Simulation summary

* Fe3Co [Cmmm], +3% uniaxial strain along [010], other dimensions held: PBE magnetic moment per atom 2.35 Bohr magnetons per atom [experimental value: unstrained Fe3Co (phase not stated): saturation moment per atom 2.5 μB (approximate peak value of Fe-Co alloys near this composition)]